Task: estimate the r²SCAN result for He trapped at a vacancy of Al in Ti2AlC (P63/mmc) (He next to 3 Ti).
Answer: net Bader charge of helium -0.10 e and Bader atomic volume of helium 6.8 Å³

Q: What does HSE06-D3(BJ) on r²SCAN+rVV10 geometries give for a 180°-twisted CdCl2 bilayer shifted halfway from AbC AcB to AbC BaC stacking (atomic planes listed from the bottom, A/B/C for anions and a/b/c for cations) (remark: not checked against measurements; sensitive to the layer spacing, which this method didn't relax)?
A: The stacking energy with respect to AbC AcB is 14.81 meV per unit cell.

Q: What does PBEsol on HSE06 geometries give for an O–Ga defect pair (O_{i}–Ga_{In}) in cubic In2O3 (charge +1, spin 1/2, on the In site with 6 O at a mean 2.19 Å, about C1 symmetry, nucleus: Ga with 6 O at 1.90 to 2.21 Å, part of the defect, 2.01 Å from the atom with the most spin)?
A: The ⁶⁹Ga quadrupolar coupling constant CQ is 24.0 MHz and the spin-up minus spin-down electron count in the atom's Voronoi cell is -0.004 electrons.

Task: estimate the r²SCAN with half a core hole result for an O atom (neighbours Ga at 1.80 Å (which has 4 O), Zn at 1.91 Å (4 O), Zn at 1.91 Å (4 O); 3.32 Å from the defect) at an O vacancy (charge +2; the missing O was bonded to 1 Ga and 2 Zn; nearest metals Zn at 2.5 Å, Zn at 2.5 Å, Ga at 2.8 Å, Ga at 3.1 Å and Ga at 3.4 Å) in Ga-Zn-O in the amorphous phase (Ga:Zn at. ratio 1:1) (spectrum broadened by 1 eV, photon energies calibrated using the experimental ZnO peak) (remark: such values missed their lab check; a learned potential made the glass; includes a lasting rearrangement of the glass).
Answer: O K-edge absorption onset at a cross section of 0.25 Mb 532.20 eV, O K-edge XAS intensity-weighted average energy (IWAE, 528–548 eV) 539.01 eV, photon energy of the 1st of 3 absorption maxima at the oxygen K edge 535.4 eV, O K-edge absorption peak energy (2nd of 3 peaks) 538.2 eV and O K-edge XAS peak energy E_peak (3rd of 3) 539.8 eV

Q: What does HSE give for an O vacancy with added H and Cl near the interface of SiO2 on Si0.75Ge0.25(001) strained to Si (0.3 Å into the Si0.75Ge0.25 from interface 1) (remark: one site in one model; not checked against measurements)?
A: The passivation reaction energy (negative = exothermic) with H2 and Cl2 molecules as reservoirs, EF at mid-gap of Si0.75Ge0.25 is -1.79 eV and the passivation reaction energy (negative if exothermic) from HCl (Fermi level at mid-gap of Si0.75Ge0.25) is -0.81 eV.

Q: What does B3LYP-D4/C-PCM give for the third transition state in the aqueous cleavage of the Si-O bond of Si(C6H5)(OH)2-OSiH3 (a cluster model of a low-k film or a silane's monolayer) by water (3 further explicit waters, in pure water, associative path; at this point: Si-O breaks and H transfer)?
A: The length of the Si–O bond to the leaving group is 1.901 Å and the absolute value of the imaginary frequency is 416 1/cm.

Q: What does GGA-PBEsol give for orthorhombic antipolar HfO2 (space group No. 61, Pbca) containing yttrium on 6.25% of its cation sites and charge-balancing oxygen vacancies on 1.56% of its O sites (in-plane lattice fixed to the polar phase's (001) plane at -1% biaxial strain, most stable orientation of this phase, one Hf30Y2O63 special quasirandom structure) (remark: not checked against measurements)?
A: The calculated E_gap (counting any defect levels) is 3.9 eV.

Q: What does r²SCAN on r²SCAN+rVV10 geometries give for an unsupported (001) nanosheet comprising 6 cationic layers of orthorhombic Pca21-Hf0.5Zr0.5O2 (polar axis c, Hf and Zr in alternating planes, 1×2 cell, with 2 OH⁻ on the positive face and 2 H⁺ on the negative face, doped with 2 Nd for Hf and 1 O vacancy per 53 Å² cell, dopants in the outermost cation layer at the negative face) (remark: not checked against measurements)?
A: The ΔE_sol for host + hexagonal Nd2O3 → Nd-doped host + monoclinic HfO2 is -0.587 eV per Nd.

Task: estimate the HSE06 on r²SCAN+rVV10 geometries result for Y/Ta co-doped orthorhombic Pbcn HfO2 with 6.25% Y and 6.25% Ta on the cation sites (in-plane lattice fixed to the polar phase's (001) plane at -2% biaxial strain, most stable orientation of this phase, one Hf28Y2Ta2O64 special quasirandom structure) (remark: not checked against measurements).
Answer: calculated E_gap (counting any defect levels) 5.9 eV

Task: estimate the HSE06 on r²SCAN geometries result for an O atom (bonded to 3 Ga at 1.86 to 1.94 Å) (the higher in coupling of 2 such) in amorphous Ga2O3 (defect-free, quenched sample 6) (remark: such values missed their lab check; a learned potential made the glass).
Answer: ¹⁷O C_Q 6.22 MHz

Q: What does HSE give for Ir on Al's site in alpha-Al2O3 (R-3c) (charge +3, spin 3/2, about C3 symmetry, nucleus: O with 1 Ir at 1.87 Å and 3 Al at 1.93 to 2.12 Å, 1.87 Å from the atom with the most spin, mean of 3 alike)?
A: The ¹⁷O A-tensor eigenvalue of smallest magnitude is 8.59 MHz, the principal component of A(¹⁷O) with the second-largest magnitude is -8.65 MHz, the ¹⁷O HFC principal value Aii (greatest in magnitude) is -25.3 MHz and the core contribution to the ¹⁷O Fermi contact term is 13.6 MHz.

Task: estimate the rev-vdW-DF2 result for the elementary step (CH3)2NNH2* → N(CH3)2* + NH2* over Mo(110) in the presence of 1.7 preadsorbed C6H6 species per nm² (supercell area of 1.75 nm²) (remark: this method missed its lab check on clean surfaces' barriers; the clean surface's cell may differ in width).
Answer: difference in gas-referenced transition-state energy between the covered and clean surfaces (covered − clean) 0.31 eV

Q: What does DD-r²SCAN give for Ca on Al's site next to a vacancy of Al in wurtzite AlN (P63mc) (net spin 1 μB at charge -1 and 2 μB at charge -2, in a metastable form at charge -2) (remark: the pair isn't bound at some charges; such barriers missed their lab check, and real ones can be far lower)?
A: The classical barrier to electron trapping by the defect in charge state -1, from configuration-coordinate curves is 0.11 eV, the nonradiative electron capture barrier in the Marcus approximation, charge state -1 before capture is 0.09 eV and the non-radiative hole-capture barrier by Marcus theory, starting from charge state -2 is 2.15 eV.

Task: estimate the r²SCAN result for an O atom (bonded to 3 Ga; 3.71 Å from the defect) at interstitial H (charge -1; as H on metal; nearest metals Ga at 1.7 Å, Ga at 1.8 Å, Zn at 2.7 Å, Zn at 3.0 Å and Ga at 3.1 Å) in amorphous Ga-Zn oxide (Ga:Zn = 2:1) (remark: not checked against measurements; a learned potential made the glass; usually not the lowest form at this charge; without the cell's charged background, about 0.2 eV higher per unit of positive charge; with the core hole its sign may differ).
Answer: initial-state O 1s core-level shift (CLS) from the mean O binding energy in the defect-free film -0.11 eV and O 1s binding energy shift in the initial-state approximation, relative to the same atom without the defect -0.20 eV

Task: estimate the PBEsol on HSE06 geometries result for an O vacancy (charge 0; 2.8 Å into the amorphous HfSiO4 from the interface; nearest its centre are O at 1.2 Å, Hf at 2.0 Å and O at 2.7 Å) in a stack of HfSiO4/Si(001) interface (remark: atoms' shifts narrowly missed their lab check; one small model of the interface; includes a wider rearrangement of the stack; atoms move off their sites).
Answer: change in initial-state O 1s binding energy caused by the defect at one atom 3.1 Å from its centre 0.01 eV, change in initial-state Si 2p binding energy caused by the defect at one atom 3.3 Å from its centre 0.00 eV, change in initial-state Si 2p binding energy caused by the defect at one atom 3.4 Å from its centre -0.91 eV, change in initial-state O 1s binding energy caused by the defect at one atom 3.4 Å from its centre -0.42 eV, change in initial-state O 1s binding energy caused by the defect at one atom 3.5 Å from its centre -0.30 eV and change in initial-state Si 2p binding energy caused by the defect at one atom 3.5 Å from its centre -0.30 eV

Task: estimate the HSE result for an Er-on-Zn substitution in cubic ordered ZnSe0.25S0.75 (P-43m) (atomically ordered alloy) (remark: this method missed its lab check).
Answer: highest stable charge state 1 e and lowest stable defect charge state 0.00 e

Task: estimate the DFT-LDA result for polar orthorhombic (space group No. 29) Hf0.5Zr0.5O2 co-substituted with Ga (3.12% of cation sites) and Sc (3.12% of cation sites) plus compensating O-site vacancies (1.56% of O sites) (fully relaxed, single Hf15Zr15GaScO63 SQS) (remark: not checked against measurements).
Answer: one third of the trace of the optical dielectric tensor 5.28

Task: estimate the r²SCAN result for an O atom (bonded to 1 In and 2 Ga; 3.83 Å from the defect) at interstitial H (charge -1; as a hydroxyl; nearest metals Ga at 2.5 Å, In at 2.7 Å, In at 3.0 Å, Ga at 3.1 Å and Zn at 3.1 Å) in amorphous InGaZnO_x (In/Ga/Zn molar ratio 1/2/1) (remark: such values missed their lab check; a learned potential made the glass; it may ionize in a larger cell; metals trap two of the electrons, and in HSE06 such forms are almost never as stable as charge +1).
Answer: ¹⁷O C_Q 5.22 MHz and asymmetry parameter η of the electric field gradient tensor 0.31

Task: estimate the GGA-PBEsol result for the band of the C-C stretch of CH3 bonded to C (2 modes per cell) at the reacting site before the step ZnEt* → Zn* + Et* (earlier: ZnEt2 dissociates at its bond to Et) on clean Ru(0001) (1.0 nm² surface cell) (remark: not checked against measurements).
Answer: infrared intensity per cell for polarization perpendicular to the surface 1.9 km/mol

Q: What does HISS give for a C dangling bond (backed by three C, a C on a Si site of the top layer) with added Br near the interface of SiO2 on the polar faces of 4H-SiC (model 4) (d = 1.1 Å into 4H-SiC, interface 1: SiO2/Si-face 4H-SiC(0001)) (remark: one site in one model; the site was built around H, so may be tight; a lower structure may be missing; its depth differs with its charge; not checked against measurements)?
A: The ΔEr for passivation at EF = (Ec + Ev)/2 of 4H-SiC (atoms exchanged with Br2 molecules, negative = exothermic) is -0.41 eV and the reaction energy for defect + HBr → passivated defect + 1/2 H2 (negative if exothermic), Fermi level at midgap of 4H-SiC is 0.16 eV.

Task: estimate the DFT-LDA result for polar orthorhombic (Pca21) Hf0.5Zr0.5O2 with Tm on 12.5% of the cation sites and compensating vacancies on 3.12% of the O sites (stress-free, one quasi-random Hf14Zr14Tm4O62 cell, single domain, axis 1 the long one and 3 along the polarization as counted from fluorite) (remark: not checked against measurements; functionals disagree widely).
Answer: piezoelectric stress constant e33 -0.74 C/m²

Task: estimate the DD-PBE0 on HSE06 geometries result for a Ta–La defect pair (Ta_{Zr}–La_{Zr}) in baddeleyite (ZrO2) (charge -1, spin 1/2, about C1 symmetry, nucleus: O with 1 Ta at 2.14 Å and 3 Zr at 2.17 to 2.26 Å, 2.14 Å from the atom with the most spin).
Answer: isotropic hyperfine parameter a for ¹⁷O 1.12 MHz, ¹⁷O anisotropic hfi parameter (A∥ − a)/2 -3.34 MHz, ¹⁷O quadrupole coupling constant -1.05 MHz and spin-up minus spin-down electron count in the atom's Voronoi cell 0.035 electrons

Task: estimate the r²SCAN on HSE06 geometries result for a Ga–Au defect pair (Ga_{Si}–Au_{Si}) in diamond cubic Si (Fd-3m) (charge +1, spin 1/2, about Cs symmetry, nucleus: Ga with 3 Si at 2.39 to 2.40 Å and 1 Au at 2.64 Å, part of the defect, 4.08 Å from the atom with the most spin) (remark: the isotropic part lacks core polarization; in a test radical the isotropic part was over 25% off the all-electron value).
Answer: ⁶⁹Ga isotropic hyperfine coupling -24.2 MHz and axial hyperfine coupling constant b of ⁶⁹Ga (with A∥ = a + 2b) 5.76 MHz

Task: estimate the r²SCAN-D4/SMD//B3LYP-D4 result for Si-C cleavage by HF(aq) in Si(CH2SiH3)F2-CH2SiH3 (cluster model for SiC or SiCO) (associative attack at 1 molar etchant, with 3 more water molecules included explicitly) (remark: this method missed its lab check).
Answer: Gibbs free energy change from the separated reactants to the product complex at 25 °C -58.2 kJ mol⁻¹

Task: estimate the DD-PBE0 on HSE06 geometries result for a Cu–Mg defect pair (Cu_{i}–Mg_{Si}) in α-quartz SiO2 (P3221) (charge +2, spin 3/2, about C1 symmetry, nucleus: Cu with 3 O at 1.85 to 1.94 Å, part of the defect, 3.95 Å from the atom with the most spin) (remark: not checked against measurements).
Answer: nuclear quadrupole coupling constant e²qQ/h of ⁶³Cu 92.1 MHz

Task: estimate the rev-vdW-DF2 result for SiH3SiH2 on Si-terminated tetragonal WSi2(112) with 4.8 CH3 nm⁻² preadsorbed (supercell area of 1.24 nm²) (remark: the layer rearranges into a higher form than its reference, and a lower one may exist).
Answer: smallest bond length between Si of the adsorbate and W of the surface 2.53 Å, shortest Si(adsorbate)–Si(surface) bond length 2.56 Å, smallest bond length between H of the adsorbate and Si of the surface 1.68 Å, largest Si-H bond length inside the adsorbate 1.70 Å and r(Si–Si) within the adsorbate 2.36 Å

Task: estimate the r²SCAN result for a Si–O defect pair (Si_{In}–O_{P}) in zinc-blende InP (F-43m) (charge +2, Cs symmetry, further mode above the host's phonon bands: the 2nd highest of 2 calculated, largest on a P with 4 In as neighbours) (remark: the defect has a further local mode, which wasn't calculated).
Answer: harmonic vibrational frequency 353 1/cm

Q: What does RPBE//r²SCAN+rVV10 give for the removal of one surface atom as Au(g) on Au(100) + 17.8 H/nm² (adsorbed on the bare surface) (1.34 nm² supercell) (remark: not checked against measurements; a rebuilt layer, which a real surface needn't reach; an upper bound)?
A: The lowest removal energy found among the sites, with any ligands supplied by the surface is 2.42 eV.

Task: estimate the GGA-PBEsol result for the band of the symmetric Cu-Cl stretch of Cl bonded to two Cu (one mode per cell) at the reacting site after the step MoO2Cl2 → MoO2Cl* + Cl* on bare Cu(110) (1.1 nm² cell) (remark: not checked against measurements; the product may have lower forms).
Answer: infrared intensity per cell for polarization perpendicular to the surface 3.5 km/mol

Task: estimate the PBEsol (partly with r²SCAN force constants) + T-matrix and Boltzmann transport result for a La-on-B substitution in zinc-blende BP (charge state +1, 1 unpaired electron, off-center La, free-carrier scattering neglected) (remark: the same calculation in r2SCAN missed its lab check on dopants that give free carriers; leaves out scattering by the defect's spin or reorientation; rough, as its electronic state depends on the k-points; sensitive to a small gap between the defect's levels).
Answer: phonon thermal conductivity at 300 K and a defect density of 1 × 10¹⁷ cm⁻³ 488 W/mK, lattice thermal conductivity κL (300 K, 1e18 defects/cm³) 441 W/mK, lattice thermal conductivity (LTC) with 1 × 10^19 defects/cm^3 at T = 300 K 279 W/mK and phononic thermal conductivity at 300 K with 1 × 10²⁰ defects per cubic centimeter 90.4 W/mK

Task: estimate the DD-PBE0 on HSE06 geometries result for a C–Bi defect pair (C_{Ge}–Bi_{Ge}) in diamond-cubic Ge (at the measured lattice, charge 0, spin 1/2, about C3v symmetry, nucleus: Ge with 4 Ge at 2.45 Å, 10.5 Å from the atom with the most spin, mean of 3 alike).
Answer: spin-up minus spin-down electron count in the atom's Voronoi cell 0.009 electrons

Task: estimate the HSE result for N on O's site next to Sc on Hf's site in HfO2 (Pca21) (charge +1, spin 1/2, on the O site with 3 Hf at a mean 2.10 Å, about C1 symmetry, nucleus: Hf with 6 O at 2.04 to 2.21 Å and 1 N at 2.19 Å, 2.19 Å from the atom with the most spin) (remark: the electron may be partly the host's own; the isotropic part lacks core polarization).
Answer: Hf-177 isotropic HFCC -16.1 MHz and dipolar ¹⁷⁷Hf hyperfine coupling constant T (A∥ = a_iso + 2T) -0.34 MHz